DFT results

- Pt5Se8Te2 in P-3m1, neutral Pt interstitial, 45-atom cell, from the pure elements: r2SCAN+D3(BJ)+SOC (remark: doubtful: it includes the strain energy of another functional's geometry) formation enthalpy 1.47 eV
- Cd$_4$AsSe$_2$I in I$\bar{4}$2m, tetragonal, neutral I antisite on the As site (I$_\text{As}$), vs. pure elements, 32 atoms/cell: PET-OMat-S (machine-learned potential) formation enthalpy 0.62 eV
- Cu2PdSn in Pmn21, neutral Sn vacancy, 32-atom cell, from the pure elements: PET-MAD-S 1.6 (machine-learned potential) formation enthalpy 1.87 eV
- Zn$_2$SSe in Cm, monoclinic, neutral Se vacancy (V$_\text{Se}$) (site 1 of 4), vs. pure elements, 32 atoms/cell: r2SCAN formation enthalpy 3.65 eV
- WC-type ZrSe, neutral interstitial O (O$_\text{i}$), selenium-rich, 54 atoms/cell: BEEF-vdW (remark: doubtful: it includes the strain energy of another functional's geometry) formation enthalpy -3.66 eV
- intermetallic Ta$_2$NbIr in P4$_2$/mmc, tetragonal, neutral Nb antisite on the Ir site (Nb$_\text{Ir}$), vs. pure elements, 32 atoms/cell: r2SCAN formation enthalpy 2.23 eV
- Ti3AuN2 in P6_3/mmc, No. 194, neutral gold monovacancy (V_Au), 48-atom supercell, referenced to the pure elements: r2SCAN formation enthalpy 1.97 eV
- intermetallic Sr$_3$Ir$_4$Sn$_4$ in I$\bar{4}$2m, tetragonal, neutral Sr vacancy (V$_\text{Sr}$), vs. pure elements, 33 atoms/cell: HSE06 (remark: doubtful: it includes the strain energy of another functional's geometry) formation enthalpy 2.49 eV
- tin germanide (SnGe$_2$) in Pmm2, orthorhombic, neutral Ge vacancy (V$_\text{Ge}$) (site 8 of 8), tin-rich, 24 atoms/cell: SevenNet-l3i5 (machine-learned potential) formation enthalpy 0.97 eV
- intermetallic CaIr$_4$Zn$_8$ in I4/mmm, tetragonal, neutral Zn vacancy (V$_\text{Zn}$) (next to 1 Ca, 4 Ir and 5 Zn), vs. pure elements, 26 atoms/cell: PET-OMAD-S (machine-learned potential) formation enthalpy 1.22 eV
- intermetallic Au$_9$AgIn$_2$ in P4/mmm, tetragonal, neutral Ag antisite on the Au site (Ag$_\text{Au}$) (site 3 of 4), vs. pure elements, 24 atoms/cell: r2SCAN+SOC (remark: doubtful: it includes the strain energy of another functional's geometry) formation enthalpy -0.04 eV
- Au3InSnBi in R3, neutral In-on-Bi antisite, 24-atom cell, from the pure elements: MS0 (remark: doubtful: it includes the strain energy of another functional's geometry) formation enthalpy -0.16 eV
- intermetallic Mg$_3$Au$_2$Zn in P4/mmm, tetragonal, neutral Mg vacancy (V$_\text{Mg}$) (next to 4 Au, 6 Mg and 4 Zn), vs. pure elements, 24 atoms/cell: r2SCAN (remark: doubtful) formation enthalpy 1.12 eV
- vanadium tantalum niobium carbide (V$_2$TaNb$_2$C$_5$) in C2/m, monoclinic, neutral C vacancy (Vac$_\text{C}$) (next to 2 Nb and 4 V), vs. pure elements, 30 atoms/cell: PET-OMAD-S (machine-learned potential) formation enthalpy -0.57 eV
- tantalum vanadium oxide (Ta$_2$VO$_6$) in P$\bar{3}$1m, trigonal, neutral O vacancy (Vac$_\text{O}$), vs. pure elements, 27 atoms/cell: r2SCAN formation enthalpy 6.51 eV
- intermetallic CoAu$_3$Al$_6$ in P3m1, trigonal, neutral Au vacancy (V$_\text{Au}$) (next to 8 Al and 3 Au), vs. pure elements, 40 atoms/cell: r2SCAN+rVV10 (remark: doubtful) formation enthalpy 1.33 eV
- cobalt nickel selenide (Co$_5$NiSe$_8$) in I$\bar{4}$m2, tetragonal, neutral Co vacancy (V$_\text{Co}$) (4-fold site), vs. pure elements, 28 atoms/cell: r2SCAN formation enthalpy 0.14 eV
- Ga3Al5As8 in Pm, neutral As vacancy (site 3 of 8), 32-atom cell, from the pure elements: LDA (remark: doubtful: it includes the strain energy of another functional's geometry) formation enthalpy 3.94 eV
- cesium copper fluoride (CsCuF$_3$) in I4/mcm, tetragonal, neutral F vacancy (V$_\text{F}$) (6-fold site), vs. pure elements, 30 atoms/cell: r2SCAN+SOC (remark: doubtful: it includes the strain energy of another functional's geometry) formation enthalpy 3.31 eV
- niobium nitride (Nb$_3$N$_2$) in R$\bar{3}$c, rhombohedral, neutral Nb vacancy (V$_\text{Nb}$), niobium-rich, 40 atoms/cell: optB88-vdW (remark: doubtful: it includes the strain energy of another functional's geometry) formation enthalpy 2.00 eV
- intermetallic Sc$_3$Zn$_2$Ga in P$\bar{3}$m1, trigonal, neutral Zn antisite on the Ga site (Zn$_\text{Ga}$), vs. pure elements, 36 atoms/cell: PBEsol formation enthalpy 0.65 eV
- Y$_4$As$_3$Te in P6$_3$/mmc, hexagonal, neutral As vacancy (V$_\text{As}$) (site 1 of 2), vs. pure elements, 48 atoms/cell: LDA (remark: doubtful: it includes the strain energy of another functional's geometry) formation enthalpy 4.13 eV
- lead hafnium tin oxide (Pb$_3$Hf$_2$SnO$_9$) in P3m1, trigonal, neutral Hf vacancy (V$_\text{Hf}$) (site 1 of 2), vs. pure elements, 30 atoms/cell: PBEsol formation enthalpy 15.72 eV
- Zn$_6$MgSe$_5$Te$_2$ in R3m, rhombohedral, neutral Zn vacancy (V$_\text{Zn}$) (site 2 of 6), vs. pure elements, 42 atoms/cell: HSE06 (remark: doubtful: it includes the strain energy of another functional's geometry) formation enthalpy 2.47 eV